{"compound": "4H-GaN drift region 40 µm thick with a doping level of 2 × 10¹⁵ cm⁻³", "method": "PBE bands corrected to HSE06 with PBE electron-phonon scattering, in an energy-diffusion equation", "E(α_n = 10⁴ cm⁻¹) [MV/cm]": 3.99}
{"compound": "4H-AlGaN2 drift region 20 µm thick with a doping level of 2 × 10¹⁵ cm⁻³", "method": "PBE bands corrected to HSE06 with PBE electron-phonon scattering, in an energy-diffusion equation", "E(α_n = 10⁴ cm⁻¹) [MV/cm]": 5.59}
{"compound": "20-micron zincblende BN film with a doping level of 2.5 x 10^15 cm^-3", "method": "PBE bands corrected to HSE06 with PBE electron-phonon scattering, in an energy-diffusion equation", "E(α_n = 10⁴ cm⁻¹) [MV/cm]": 7.37}
{"compound": "20-micron film of 2H BP doped to a level of 2 x 10^15 per cm³", "method": "PBE bands corrected to HSE06 with PBE electron-phonon scattering, in an energy-diffusion equation", "E(α_n = 10⁴ cm⁻¹) [MV/cm]": 1.14}
{"compound": "16-micron film of 2H Al2GaInN4 doped to a level of 2 x 10^15 per cm³", "method": "PBE bands corrected to HSE06 with PBE electron-phonon scattering, in an energy-diffusion equation", "E(α_n = 10⁴ cm⁻¹) [MV/cm]": 3.96}
{"compound": "11-micron zincblende SiC film with a doping level of 7 x 10^15 cm^-3", "method": "PBE bands corrected to HSE06 with PBE electron-phonon scattering, in an energy-diffusion equation", "E(α_n = 10⁴ cm⁻¹) [MV/cm]": 1.27}
{"compound": "20-micron zincblende AlGaN2 film with a doping level of 5.5 x 10^15 cm^-3", "method": "PBE bands corrected to HSE06 with PBE electron-phonon scattering, in an energy-diffusion equation", "E(α_n = 10⁴ cm⁻¹) [MV/cm]": 3.75}
{"compound": "20 µm of 4H-BAs, doped to 3.7e15 cm⁻³", "method": "PBE bands corrected to HSE06 with PBE electron-phonon scattering, in an energy-diffusion equation", "E(α_n = 10⁴ cm⁻¹) [MV/cm]": 1.16}